First-principles data

[r²SCAN] Ti2RhPdCu2Al2 (space group P-4m2): EFG tensor eigenvalue V_zz for Pd = -0.38 ×10²¹ V/m², Pd-site field-gradient asymmetry parameter = 0.00, abs(C_Q) for Pd = 6.06 MHz, maximum palladium nuclear quadrupole resonance (NQR) frequency = 1.82 MHz, EFG tensor eigenvalue V_zz for Al = -0.27 ×10²¹ V/m², Al-site field-gradient asymmetry parameter = 0.84
[r²SCAN+rVV10] AuKI₄ (space group P2₁/c): EFG tensor eigenvalue V_zz for K = -0.61 ×10²¹ V/m², K-site field-gradient asymmetry parameter = 0.88, abs(C_Q) for K = 0.887 MHz, maximum potassium nuclear quadrupole resonance (NQR) frequency = 0.498 MHz